{"compound": "LiSr4CeCd4As7", "space_group": "No. 194", "method": "DFT-r2SCAN", "shear modulus [GPa]": 33, "Young's modulus [GPa]": 82}
{"compound": "ThBeAs2", "space_group": "No. 14", "method": "DFT-r2SCAN", "shear modulus [GPa]": 34, "Young's modulus [GPa]": 88}
{"compound": "B5CN4", "space_group": "No. 160", "method": "DFT-r2SCAN", "shear modulus [GPa]": 367, "Young's modulus [GPa]": 829}
{"compound": "ordered SrCa2Sn0.5Ge0.5S4", "space_group": "No. 8", "method": "r2SCAN+rVV10", "shear modulus [GPa]": 30, "Young's modulus [GPa]": 76}
{"compound": "FeTeO3", "space_group": "No. 62", "method": "r2SCAN+U", "shear modulus [GPa]": 45, "Young's modulus [GPa]": 113}
{"compound": "CuIn2S4", "space_group": "No. 227", "method": "DFT-r2SCAN", "shear modulus [GPa]": 28, "Young's modulus [GPa]": 75}
{"compound": "Ni5SbAs", "space_group": "P4/mmm", "method": "DFT-r2SCAN", "shear modulus [GPa]": 42, "Young's modulus [GPa]": 118}
{"compound": "KCu3AuTe2", "space_group": "P4/nmm", "method": "DFT-r2SCAN", "shear modulus [GPa]": 15, "Young's modulus [GPa]": 40}
{"compound": "PbSe2", "space_group": "No. 205", "method": "r2SCAN+rVV10", "shear modulus [GPa]": 8, "Young's modulus [GPa]": 22}
{"compound": "GdTaO3", "space_group": "No. 4", "method": "DFT-r2SCAN", "shear modulus [GPa]": 71, "Young's modulus [GPa]": 188}
{"compound": "NiPt3O4", "space_group": "No. 69", "method": "r2SCAN+U", "shear modulus [GPa]": 49, "Young's modulus [GPa]": 135}
{"compound": "Fe3Co3Al4Si2", "space_group": "No. 44", "method": "DFT-PBEsol", "shear modulus [GPa]": 146, "Young's modulus [GPa]": 358}
{"compound": "ScMgB4", "space_group": "No. 71", "method": "DFT-r2SCAN", "shear modulus [GPa]": 169, "Young's modulus [GPa]": 383}
{"compound": "MgZn2Sb3", "space_group": "No. 14", "method": "DFT-r2SCAN", "shear modulus [GPa]": 25, "Young's modulus [GPa]": 62}
{"compound": "Pb2AlTaO6", "space_group": "No. 225", "method": "DFT-r2SCAN", "shear modulus [GPa]": 101, "Young's modulus [GPa]": 257}
{"compound": "ordered Ge0.5Si0.5As", "space_group": "No. 156", "method": "r2SCAN+rVV10", "shear modulus [GPa]": 25, "Young's modulus [GPa]": 60}
{"compound": "β-Al2TiO5", "space_group": "No. 63", "method": "DFT-r2SCAN", "shear modulus [GPa]": 105, "Young's modulus [GPa]": 268, "experimental value": "Young's modulus 18 GPa (300 to 1260 K, mean over range, likely microcracked ceramic)"}
{"compound": "SnWO4", "space_group": "P213", "method": "DFT-r2SCAN", "shear modulus [GPa]": 17, "Young's modulus [GPa]": 40}
{"compound": "Na3AgCu4O8", "space_group": "P2/m", "method": "r2SCAN+U", "shear modulus [GPa]": 33, "Young's modulus [GPa]": 88}
{"compound": "Na2NiO2", "space_group": "Immm", "method": "r2SCAN+U", "shear modulus [GPa]": 28, "Young's modulus [GPa]": 75}
{"compound": "CsBa5Ta4Nb2O18", "space_group": "No. 187", "method": "DFT-r2SCAN", "shear modulus [GPa]": 78, "Young's modulus [GPa]": 201}
{"compound": "ordered Cs2Te1.5S1.5", "space_group": "No. 1", "method": "DFT-r2SCAN", "shear modulus [GPa]": 7, "Young's modulus [GPa]": 18}
{"compound": "Ca3PbTe4", "space_group": "No. 221", "method": "r2SCAN+rVV10", "shear modulus [GPa]": 26, "Young's modulus [GPa]": 65}
{"compound": "Hf3BeB4C", "space_group": "No. 187", "method": "DFT-r2SCAN", "shear modulus [GPa]": 239, "Young's modulus [GPa]": 541}
{"compound": "Mn4FeGe3", "space_group": "No. 162", "method": "DFT-r2SCAN", "shear modulus [GPa]": 60, "Young's modulus [GPa]": 152}
{"compound": "Sc2HfS5", "space_group": "No. 12", "method": "r2SCAN+rVV10", "shear modulus [GPa]": 35, "Young's modulus [GPa]": 87}
{"compound": "MgGa2GeN4", "space_group": "No. 36", "method": "DFT-r2SCAN", "shear modulus [GPa]": 101, "Young's modulus [GPa]": 255}
{"compound": "NiPdO3", "space_group": "No. 148", "method": "r2SCAN+U", "shear modulus [GPa]": 85, "Young's modulus [GPa]": 222}
{"compound": "SrNb2CN2", "space_group": "No. 194", "method": "DFT-r2SCAN", "shear modulus [GPa]": 149, "Young's modulus [GPa]": 366}
{"compound": "Mn2AsTe", "space_group": "No. 187", "method": "DFT-r2SCAN", "shear modulus [GPa]": 23, "Young's modulus [GPa]": 61}
{"compound": "BeMo3Se4", "space_group": "P1", "method": "DFT-r2SCAN", "shear modulus [GPa]": 34.8, "Young's modulus [GPa]": 87.8}
{"compound": "Ni9O14", "space_group": "No. 12", "method": "r2SCAN+U", "shear modulus [GPa]": 63, "Young's modulus [GPa]": 153}